InCo7O12 (space group Im-3, No. 204) by PBE+U => largest on-site spin moment 1.970 μ_B
Mg3Mn3In2 (space group C2, No. 5) by DFT (PBE) => largest on-site spin moment 3.300 μ_B
MgCuZn4O6 (space group P3m1, No. 156), at 2 GPa by DFT (PBE) => largest on-site spin moment 0.293 μ_B
Pt3Ni4 (space group Cm, No. 8), spins alternating (010) planes by DFT (PBE) => largest on-site spin moment 0.282 μ_B, E − E(FM start) 44.23 meV per Ni atom